Simulation summary

BaTh2Si6 in P6/mmm; r2SCAN+rVV10; formation energy per atom -0.55 eV/atom
TiN on a 2.76 nm/0.4 nm HfO2/SiO2 gate dielectric (2 O-plane N, 4 contact-plane Ir); drift-diffusion with the PBEsol/HSE06 barrier; threshold voltage 0.507 V; sheet carrier concentration in the channel 2.99 10¹²/cm²
LaYAl2O6 in R32; r2SCAN (remark: without LO-TO splitting); highest-frequency Γ mode without LO–TO splitting 767 cm-1
tetragonal SnP; r2SCAN+rVV10; magnetic moment 0.00 μB per atom
RbSnTeCl in Pmn21; HSE06; theoretical energy band gap 1.27 eV
Hf2S in P63/mmc, (10-13) surface plane; r2SCAN; E_vac − EF 3.71 eV
RbCu4Sn2 in R-3m; r2SCAN; V/N 21.6 Å³/atom
rhombohedral SrUO4; r2SCAN; V/N 13.7 Å³/atom